When tetragonal AgNbLa2 (#129) is calculated with PET-OMat, harmonic, on a structure that the potential relaxed and DFT didn't, the wavenumber of the lowest-lying q = 0 optical phonon computed with an ML potential (negative for an unstable mode) is 1 1/cm, the highest Γ-point phonon frequency without LO-TO splitting (machine-learning potential) is 253 1/cm, the lowest phonon frequency at cell-doubling wavevectors from a machine-learning potential (negative if imaginary) is -98 1/cm, the imaginary soft-mode frequency from an ML potential (most negative value, 0 if none) is -98 1/cm and the maximum phonon frequency (machine-learning potential) is 253 1/cm.

When monoclinic Ta3AlN6 (#12) is calculated with r2SCAN meta-GGA, the net magnetic moment μ is 0.00 Bohr magnetons per atom.

When triclinic Mn3Si6O16 (#2) is calculated with r2SCAN+U+rVV10, the E_form is -2.77 eV per atom.

When monoclinic Al3Fe5MoHf (#12) is calculated with r2SCAN meta-GGA, the shear modulus G is 68 GPa and the Young's modulus is 174 GPa.

When a (401) slab of monoclinic ordered SrMg1.5Zn0.5P2 (#12) is calculated with r2SCAN meta-GGA, the specific surface energy is 0.58 J/m^2.

When monoclinic Mg9CuO10 (#12) is calculated with r2SCAN+U, the density is 3.94 g/cc and the energy relative to competing phases is 21 meV/atom.

We ran r2SCAN meta-GGA on monoclinic MoGa2O5 (#14) and found that its volume per atom is 10.1 Å³/atom.

When hexagonal BiNi2V (#194) is calculated with r2SCAN meta-GGA, the compression modulus is 127 GPa.

When orthorhombic dicopper trioxide (Cu2O3) (#43) is calculated with r2SCAN meta-GGA, the E_form is -0.55 eV per atom.

When orthorhombic Ti3YN5 (#55) is calculated with r2SCAN meta-GGA, the E_form is -1.71 eV per atom.

We ran r2SCAN+rVV10 on TiNb3Se6 (P6322) (remark: the magnetic order is undecided) and found that its maximum local moment m_max is 0.83 Bohr magnetons, its saturation magnetisation μ_0M_s is 0.06 T, its absolute value of the spin polarization at EF is 76 % and its ferromagnetic stabilization energy relative to the lowest competing magnetic order is 2 meV per magnetic atom.

When triclinic FeSrBa2N3 (#2) is calculated with r2SCAN meta-GGA, the density is 5.09 g/cc, the energy relative to competing phases is 8 meV/atom and the atomization energy per atom is 4.31 eV per atom.